DFT results

compound  system  theory  ρ$_{calc}$ [g/cm^3]
solid Zr2(C7H17N2O)2(OEt)6 (C7H17N2O has SMILES CN(C)CC([O-])CN(C)C)  molecular crystal, space group P-1, 2 formula units per primitive cell, hypothetical packing copied from the Ti analogue, an ordered model of a disordered crystal  rev-vdW-DF2  1.374